Sb-substituted 4H-SiC (P63mc, 2.78% of C atoms replaced, dopant density 1.3×10²¹ cm⁻³), periodic array of neutral dopants, site beside 4 Si (hexagonal), at the undoped r2SCAN lattice, site symmetry 3m, no spin-orbit coupling by TASK on r²SCAN geometries (remark: not checked against measurements; another form is close in energy, and other methods may prefer it; the valence band edge is ill-defined) -> calculated mean energy of the Sb p level in the gap (above the valence band edge) 0.12 eV, calculated bottom of the Sb p level in the gap (above the valence band edge) -0.69 eV, calculated top of the Sb p level in the gap (above the valence band edge) 0.70 eV, fractional occupation of the Sb p impurity level within the gap 100 %, share on Sb of the Sb p level in the gap 31 %